Simulation summary

crystal, system, functional, remark, Hf 4f7/2 chemical shift referenced to the substrate's own Hf 4f7/2 line [eV]
bare monoclinic HfO2(-111), "surface Hf atom (bonded to 6 O and H; 0.9 Å below the adsorbate-free surface's top heavy atom; one of 2 alike) beside intact adsorbed trisilylamine, coverage 0.76 per nm²", HSE06 ΔSCF on r²SCAN+rVV10 geometries, "its lab check passed, but had no case like this; at best metastable, as a reacted form is lower; less sure for a transition metal in a compound", 0.08